{"compound": "TaWNb₂", "space_group": "Fm3̄m, cubic", "method": "DFT (PBEsol)", "bulk modulus [GPa]": 221}
{"compound": "AlBPSb", "space_group": "P3m1, trigonal", "system": "under 12 GPa", "method": "PBE0", "calculated band gap [eV]": 1.7}
{"compound": "antifluorite Li₂S", "system": "+1.5% [110]/[001] shear strain", "method": "DFT (PBE)", "lowest optical phonon at the zone centre (negative if imaginary) [cm⁻¹]": 312.8}
{"compound": "Nb₂AsP", "space_group": "P6̄m2, hexagonal", "method": "DFT (r2SCAN)", "formation energy [eV per atom]": -0.9}